First-principles data

mBEEF predicts that Ba2PbTe3 [P-3m1] has a volume of 41.3 Å^3/atom.

PBEsol predicts that Ba2HfGeO6 [P4/mmm] has a volume of 13.0 Å^3/atom.